Computed values

bare Mo(110) versus amorphous SiO2 with 4.1 OH per nm², initial uptake of MoOCl4 after the inhibitor aniline (100 Pa; a full layer wherever it stays), precursor at 10 Pa
functional: transition-state theory on optB88-vdW//r2SCAN+rVV10 (no better than guessing on published processes)
remark: r2SCAN+rVV10 missed its lab check on sticking probabilities; first steps on ideal surfaces, not a film's selectivity; one patch of a glass that a learned potential made; the limits are for a further step that takes 1 s or no time; the slab has a lower form; this approach missed its lab check on selectivity; uptake on Mo(110) may be too high
lower limit of log10 of the uptake-rate ratio Mo(110)/SiO2 at 550 °C: -3.3
log10(uptake rate on Mo(110) / uptake rate on SiO2) at 550 °C, upper limit: 2.4